DFT results

formula; symmetry; system; method; remark; result
Ge2 Hf1 O6 Zr1; P4/mmm; -; DFT-PBEsol; doubtful; harmonic average of the effective mass of holes over crystal directions 1.628 m0
Be1 Cd3 S2 Se2; P3m1; -; DFT-PBEsol; -; "harmonic average of the effective mass of holes over crystal directions 0.332 m0; Hill shear modulus 18.04 GPa; Young's modulus (Voigt–Reuss–Hill average) 49.19 GPa; c11 77.65 GPa; c12 45.51 GPa"
Ge1 N8 Si2 Sn3; Pm; (001) in-plane biaxial strain of -1.2%; PBE+D3; doubtful; harmonic average of the effective mass of holes over crystal directions 1.807 m0
Ge1 N8 Si5; Pm; (010) in-plane biaxial strain of -1%; DFT-r2SCAN; -; "harmonic average of the effective mass of holes over crystal directions 1.033 m0; energy difference ΔE with respect to the unstrained lattice 4.021 meV/atom; direction-averaged in-plane stress σ_ip (positive for tension) -5.744 GPa"